Simulation summary

r²SCAN+D3(BJ) gives Nb3TeI7 (P3m1) (+1.6% uniaxial strain along [11-20], other dimensions held) a mean nearest-neighbour distance of 2.811 Å, a d_min(Nb–first shell) of 2.706 Å and a distance from niobium to the furthest atom in its first coordination sphere of 3.085 Å.
PBEsol gives a two-dimensional (2D) nanosheet of TiSSe (uniaxial strain of +4% in the sheet plane, transverse to the shortest primitive vector) a mean nearest-neighbour distance of 2.445 Å, a geometric thickness (center to center of the outermost atoms) of 2.926 Å, a d_min(S–first shell) of 2.393 Å, a distance from sulfur to the furthest atom in its first coordination sphere of 2.410 Å and a resulting in-plane strain in the transverse direction of -0.855 %.
r2SCAN predicts that hexagonal KLaO2 (P6_3/mmc) (fixed KYO2 cell) has a mean nearest-neighbour distance of 2.456 Å and an average distance from the La site to its 6 nearest neighbors of 2.376 Å.
HSE06 gives rhombohedral Al4C3 (R-3m) (+1.2% shear strain between [1-100] and [11-20]) a mean nearest-neighbour distance of 1.958 Å, a d_min(Al–first shell) of 1.912 Å and a distance from aluminum to the furthest atom in its first coordination sphere of 2.178 Å.
r²SCAN+D3(BJ) predicts that Ti2SnPtS8 (P2/m) (+1% biaxial strain in the (001) plane, other dimensions held) has a mean nearest-neighbour distance of 2.441 Å, a d_min(Sn–first shell) of 2.521 Å and a distance from tin to the furthest atom in its first coordination sphere of 2.577 Å.
HSE06 predicts that Ba3V2O8 (R-3m) (+2% biaxial strain in the (0001) plane, other dimensions held) has a mean nearest-neighbour distance of 1.926 Å, a d_min(V–first shell) of 1.686 Å and a distance from vanadium to the furthest atom in its first coordination sphere of 1.716 Å.
PBEsol gives cubic Tm3PbB (Pm-3m) (fixed Tm3PbC cell) a mean nearest-neighbour distance of 2.611 Å and an average distance from the B site to its 6 nearest neighbors of 2.411 Å.
PBEsol gives rhombohedral CoPd5 (R32) (ε_biax = -3% in the (0001) plane, all other strains zero) a mean nearest-neighbour distance of 2.623 Å, a d_min(Co–first shell) of 2.628 Å and a distance from cobalt to the furthest atom in its first coordination sphere of 2.688 Å.
r2SCAN gives monoclinic Lu2ZrTaN4 (P2/m) (fixed Sc2ZrTaN4 cell) a mean nearest-neighbour distance of 2.215 Å and an average distance from the Lu site to its 6 nearest neighbors of 2.283 Å.
PBEsol predicts that tetragonal WNbCN (P4/mmm) (fixed CrNbCN cell) has a mean nearest-neighbour distance of 2.095 Å and an average distance from the W site to its 6 nearest neighbors of 2.148 Å.
PBEsol predicts that orthorhombic Ag5Zn3 (Cmmm) (fixed Pt5Zn3 cell) has a mean nearest-neighbour distance of 2.655 Å and an average distance from the Ag site to its 12 nearest neighbors of 2.732 Å.
HSE06+D3 gives orthorhombic C4H11NO2S (Pmn2_1) ([100], [001] shear strain component = +3.38%) a mean nearest-neighbour distance of 1.155 Å, a d_min(H–first shell) of 1.017 Å and a distance from hydrogen to the furthest atom in its first coordination sphere of 1.091 Å.